N-for-O substitution in amorphous Ga-Zn oxide with 1 Ga to every 5 Zn, O site originally coordinated by four Zn atoms at 1.85, 1.94, 2.02 and 2.44 Å
functional: DFT (r2SCAN)
remark: a learned potential made the glass; not checked against measurements, and a related check on crystals missed; a single hole may be bound too weakly; one site in one model; includes a lasting rearrangement of the glass
effective correlation energy U: 0.06 eV

amorphous In-Ga-Zn oxide (In:Ga:Zn = 1:2:1), In atom (with a share of the trapped electrons; neighbours O at 2.11, 2.11 and 2.24 Å; nearest metal In at 2.91 Å; 3.6 Å from the defect) at an O vacancy holding one H (charge -1; as H on metal; the missing O was bonded to 1 In and 2 Ga; nearest metals Ga at 1.9 Å, Ga at 1.9 Å, Zn at 3.0 Å, Ga at 3.1 Å and Ga at 3.2 Å)
functional: HSE06 on r2SCAN geometries
remark: such values missed their lab check, which had only other elements; a learned potential made the glass; it may ionize in a larger cell; metals trap two of the electrons, and in HSE06 such forms are almost never as stable as charge +1; includes a lasting rearrangement of the glass
quadrupole coupling C_Q of ¹¹⁵In: -348 MHz
field-gradient asymmetry η: 0.75

diamond (carbon), (Be_C–Be_C) defect complex, charge +1, spin 1/2, about Cs symmetry, nucleus: C with 4 C at 1.54 to 1.56 Å, 2.46 Å from the atom with the most spin
functional: r2SCAN on HSE06 geometries
remark: in a test radical the isotropic part was over 25% off the all-electron value
isotropic ¹³C hyperfine coupling a: 13.3 MHz
axial ¹³C hyperfine coupling b (A∥ = a + 2b): 3.69 MHz

adsorbed SiH₃N(CH₃)₂ on Si-terminated CoSi₂(111) carrying 5.4 pre-adsorbed Co per nm², slab cell with a surface area of 1.12 nm²
functional: RPBE//rev-vdW-DF2
remark: the same calculation in rev-vdW-DF2 missed its lab check on clean surfaces; an adsorbed state may be short-lived; it may split as it lands
adsorption energy (negative if bound): -1.69 eV

bare tetragonal SrTiO3(001), TiO2-ended, ordered monolayer of the amine C4H11N (R-NH2 → RNH2*, R = butyl), 3.3 molecules per nm², 1 per cell
functional: r2SCAN+rVV10 on rev-vdW-DF2 geometries
remark: this kind of calculation missed its lab check; such changes were mostly too negative
change in work function on coating (the step in the vacuum level, with no band bending): -2.11 eV

La substituting for Hf at the (011) twin boundary in monoclinic HfO2, charge -1, one solute atom per 1.13 nm²
functional: hybrid DFT (HSE06)
remark: not checked against measurements; no finite-size charge correction; the two grains differ in potential
segregation energy from a substitutional site in bulk HfO2 (negative if bound) (most stable site): -1.42 eV

N_O near the a-Al₂O₃/a-InGa₃Zn₂O₈ interface, 1.8 Å into the amorphous Al2O3 from interface 1, at a site bonded to 2 Al + 1 Ga, Fermi level at the VBM of amorphous InGa3Zn2O8, against N2 molecules and O2 molecules
functional: DFT (r2SCAN)
remark: one site in one model; includes a wider rearrangement of the stack; not converged with the cell's size; not checked against measurements
formation energy (charge +3): 2.83 eV

C_i near the SiO₂/4H-SiC(11̄00) interface, in amorphous SiO₂, 5.1 Å from interface 2, coordinated by 1 O and 1 Si in charge state +2 and by 1 O and 2 Si in charge state -2
functional: TASK
remark: one site in one model; one charge is only metastable; includes a wider rearrangement of the stack; its depth differs with its charge; the same calculation in HSE06 missed its lab check
transition level above valence band of 4H-SiC (0/-1): 3.52 eV
transition level above valence band of 4H-SiC (-1/-2): 4.17 eV

theta-aluminum oxide, (Ga_Al–Mg_Al) defect complex, charge 0, spin 1/2, on the Al site with 4 O at a mean 1.77 Å and the Al site with 6 O at a mean 1.93 Å, about C1 symmetry, nucleus: O with 3 Al at 1.76 to 1.90 Å, 2.92 Å from the atom with the most spin
functional: r2SCAN on HSE06 geometries
remark: HSE06, which gave the structure, may spread the hole too far
quadrupole coupling eQVzz/h of ¹⁷O: 1.98 MHz
net spin on the atom (in its Voronoi cell): 0.054 electrons

OH-terminated α-cristobalite SiO₂(101) with 4.9 single Si-OH groups per nm², band of the symmetric Si-C stretch of CH3 bonded to Si (mixed with the symmetric Si-O stretch of O bonded to two Si; one mode per cell) at the reacting site before the step O-SiMe3* + ZnEt2 → O-ZnEt* + SiMe3Et (earlier: SiMe3(NMe2) binds at O-H and loses NMe2 as HNMe2), 1.6 nm² per periodic cell
functional: rev-vdW-DF2
remark: such values missed their lab check in r2SCAN+rVV10; less sure, as it couples to atoms that were held
harmonic wavenumber: 579 cm-1

In-Ga-Zn oxide (amorphous, 3:1:2 metal atomic ratio), Ga atom (neighbours O at 1.83, 1.87, 2.00 and 2.11 Å; H at 1.71 Å; nearest metal In at 2.87 Å; 1.71 Å from the defect) at an O vacancy holding one H (charge +1; as H on metal; the missing O was bonded to 3 In and 1 Ga; nearest metals Ga at 1.9 Å, In at 2.2 Å, In at 2.3 Å, In at 2.7 Å and Zn at 3.0 Å)
functional: DFT (r2SCAN)
remark: not checked against measurements; a learned potential made the glass; without the cell's charged background, about 0.2 eV higher per unit of positive charge; with the core hole its sign may differ
initial-state Ga 1s binding-energy shift (relative to its element's mean in the defect-free film): 0.23 eV
initial-state Ga 1s binding-energy shift (relative to the same atom without the defect): 0.26 eV

YAG (YAG), Gd_Al center, Wyckoff 16a site, 6-fold coordinated by O, mean neighbour distance 1.92 Å
functional: DD-RSH-CAM
remark: this charge state isn't settled
distance from the Gd atom to its nearest neighbour, O (charge +2): 2.15 Å
displacement of the Gd atom from the lattice site (charge +2): 0.11 Å
distance from the Gd atom to its nearest neighbour, O (charge 0): 2.22 Å
displacement of the Gd atom from the lattice site (charge 0): 0.00 Å

tetragonal P4mm PbTiO₃ (001) grown on a SrO-terminated SrRuO₃(001) bottom electrode and capped with a Pd(001) top electrode, in short circuit, film of 17 cation planes, TiO₂-terminated on both sides, cubic SrRuO₃ perovskite and fcc palladium adopting the film's in-plane lattice, abrupt single-domain model, polarized away from the top interface
functional: spin-polarized r2SCAN+rVV10 on geometries relaxed without spin
remark: the same calculation in HSE06 missed its lab check; carriers spilled into the film in r2SCAN+rVV10, so barriers and fields reflect a pinned band edge, not the interface
electron barrier (interface that the polarization points away from): 1.03 eV
electron barrier (interface that the polarization points toward): -0.38 eV
hole barrier (interface that the polarization points away from): 0.95 eV
hole barrier (interface that the polarization points toward): 2.36 eV

a-In-Zn-O (cation ratio In:Zn = 1:5), In atom (bonded to 5 O; 3.11 Å from the defect) at interstitial H (charge +1; as a hydroxyl; nearest metals Zn at 2.4 Å, Zn at 2.5 Å, Zn at 2.5 Å, Zn at 2.6 Å and Zn at 2.6 Å)
functional: DFT (r2SCAN)
remark: such values missed their lab check, which had only other elements; a learned potential made the glass; includes a lasting rearrangement of the glass
quadrupole coupling C_Q of ¹¹⁵In: -118 MHz
field-gradient asymmetry η: 0.22

amorphous Ga₂O₃, 72 Ga atoms, pristine structure from quench run 7
functional: DFT (r2SCAN)
remark: not checked against measurements; a learned potential made the glass
mean initial-state Ga 1s binding-energy shift (of the 37 bonded to 4 O, relative to the mean of all): 0.09 eV
mean initial-state Ga 1s binding-energy shift (of the 29 bonded to 5 O, relative to the mean of all): -0.09 eV
mean initial-state Ga 1s binding-energy shift (of the 6 bonded to 6 O, relative to the mean of all): -0.10 eV

the reactant complex of the gas-phase oxidative addition Pt(CH3)2(cod) + HBr → PtH(CH3)2(cod)Br, singlet; cod: 1,5-cyclooctadiene
functional: ωB97X-D3(BJ)
Br-H distance (bond that the reaction breaks): 1.46 Å
Br-H Mayer bond order (bond that the reaction breaks): 0.80
Pt-Br distance (bond that the reaction forms): 3.61 Å
Pt-Br Mayer bond order (bond that the reaction forms): 0.12
Pt-H distance (bond that the reaction forms): 2.15 Å
Pt-H Mayer bond order (bond that the reaction forms): 0.12

adsorbed SiH₃SiHSiH₃ on iPr-dad-precovered (0.6 nm⁻²) Ni/Si-terminated NiSi(111), 1.54 nm² cell, iPr-dad: 1,4-diisopropyl-1,4-diazabutadiene
functional: r2SCAN+rVV10//rev-vdW-DF2
remark: the same calculation in rev-vdW-DF2 missed its lab check on clean surfaces
formation energy (against SiH4(g) and H2(g)): -1.26 eV

Si (silicon), Coᵢ center, charge state 0, total spin 1/2, approximate point group D3d (-3m)
functional: DD-PBE0 on HSE06 geometries
remark: not HSE06's ground state
net spin on all the Co atoms: 1.10 electrons
net spin on all the Si atoms: -0.10 electrons

Si–O bond cleavage in water of the SiON model cluster Si(NH₂)₃–OSiH₃ by two equivalents of HF, 3 extra explicit H2O, [preassociated etchant] = 1 M, associative mechanism
functional: r2SCAN-D4/SMD//B3LYP-D4
remark: this method missed its lab check; probably overstates the barrier, as another protonated group would leave first
Gibbs energy barrier at 25 °C (largest rise from the reactants or any minimum reached first): 71.8 kJ/mol
log10 of the Eyring rate per bond in s⁻¹ (25 °C, 1 mol/L of preassociated etchant): 0.2

an O vacancy with added 2 F near the interface of SiO2 on Si0.75Ge0.25(001) strained to Si, 5.6 Å into the amorphous SiO2 from interface 1
functional: hybrid DFT (HSE06)
remark: one site in one model; its depth differs with its charge; not checked against measurements
passivation reaction energy (negative if exothermic) exchanging atoms with F2 molecules (Fermi level at mid-gap of Si0.75Ge0.25): -9.51 eV
passivation reaction energy (negative if exothermic) from 2 HF, releasing H2 (Fermi level at mid-gap of Si0.75Ge0.25): -3.70 eV

β-Si3N4(0001) with 6.0 NH2 and 6.0 NH per nm², etch step (*N)2(*NH)SiBr + HF(g) + H2O(g) → (*N)2SiBrF···*NH2 + H2O(g) (HF adding across the Si-N back bond (to *NH), with H2O as the proton's relay), 1.50 nm² cell
functional: HSE06-D3(BJ)//r2SCAN+rVV10 with a CCSD(T) cluster correction
remark: r2SCAN+rVV10 missed its lab check on barriers; a proton is already shared or passed in the adsorbed state
activation barrier (from the adsorbed state): 1.90 eV

CuAl2 (I4/mcm), Mn-H pair (Mn on Cu's site and interstitial H), θ phase structure, 96-site supercell
functional: PBEsol on rescaled r2SCAN geometries
remark: not checked against measurements; the functionals find different magnetic states; only an order of magnitude, with no vibrational entropy
log10 of the equilibrium pairing constant (the pairs' concentration over the product of the lone atoms', all per host atom, in dilute solution at 100 °C): 5.8
log10 of the equilibrium pairing constant (the pairs' concentration over the product of the lone atoms', all per host atom, in dilute solution at 400 °C): 3.8

GaAl₃P₄ (gallium aluminum phosphide) (#215), Gd_Al center, ordered compound, μ_i set to the pure elements
functional: r2SCAN with HSE06 band edges
remark: the guest's 4f shell is frozen; not checked against measurements
formation energy with Fermi level in mid gap: 0.25 eV
most stable charge with Fermi level in mid gap: 0.00 e

In-Ga-Zn oxide (amorphous, 2:3:1 metal atomic ratio), Ga atom (bonded to 5 O at 1.87 to 2.11 Å), pristine structure from quench run 8
functional: LAK on r2SCAN geometries
remark: such values missed their lab check; a learned potential made the glass
quadrupole coupling C_Q of ⁷¹Ga: -18.1 MHz